Calculated properties

When P63/mmc C(0001) on R-3m Bi2Se3(0001) is calculated with r2SCAN+rVV10 (remark: this method failed a lab check: work of separation), the W_sep is 0.323 J/m^2.
We ran r2SCAN+rVV10 on the Rh(111) [Fm-3m]/TiSe(10-10) [P63/mmc] interface and found that its W_sep is 3.02 J/m^2, its d_min (film–substrate) is 2.26 Å and its work function of the film minus that of the substrate is 1.30 eV.
We ran r2SCAN+rVV10 with HSE06 band edges on the LaCuOS(102) [P4/nmm]/Sb2Se3(100) [Pnma] interface and found that its band offset VBM(film) − VBM(substrate) is 0.752 eV and its band offset CBM(film) − CBM(substrate) is 2.27 eV.
When a SrSi/Ge(111) stack is calculated with r2SCAN with HSE06 band edges, the φ_Bn is 0.510 eV and the φ_Bp is 0.143 eV.
We ran r2SCAN+rVV10 on the MoO2(100) [P21/c]/ScAlN2(100) [Pmc21] [wurtzite (11-20)] interface (remark: this method failed a lab check: work of separation) and found that its W_sep is 2.96 J/m^2.
We ran HSE06+SOC on the In0.1875Al0.0625Ga0.75As–Al0.375Ga0.625As0.125P0.875 heterointerface on a (001) GaAs substrate and found that its band offset CBM(second layer) − CBM(first layer) is 0.134 eV, its band offset VBM(first layer) − VBM(second layer) is 0.502 eV, its theoretical band gap of the first layer is 1.12 eV and its theoretical band gap of the second layer is 1.76 eV.
When the Ca4P2O(101) [I4/mmm]/Si(111) [Fd-3m] interface, fit 2 is calculated with r2SCAN+rVV10 with HSE06 band edges, the band offset VBM(film) − VBM(substrate) is -0.434 eV and the band offset CBM(film) − CBM(substrate) is 0.486 eV.
When the Au(111) [Fm-3m]/SrAu2O4(110) [I41/a] interface is calculated with r2SCAN+rVV10, the d_min (film–substrate) is 2.07 Å and the interfacial dipole shift is -0.248 eV.